compound	space group	theory	DOS at E_F [per eV per atom]
Mn₃Pd₁₂Au intermetallic	P4/mmm	DFT-r2SCAN	0.87
HfPt₂Ga₂ intermetallic	Pmmn	DFT-r2SCAN	0.42
AgIn₆Ga₂ intermetallic	C2/m	DFT-r2SCAN	0.36
yttrium manganese boride YMn₄B₄	P2/c	DFT-r2SCAN	0.33
Sc₂Co₃Ru intermetallic	R3̄m	DFT-r2SCAN	0.70
Ti₂WCu intermetallic	Fm3̄m	DFT-r2SCAN	0.72
calcium yttrium manganese oxide Ca₂YMn₃O₉	Pnma	r²SCAN+U	0.13
Mg₈SnBi₂ intermetallic	C2/m	DFT-r2SCAN	0.38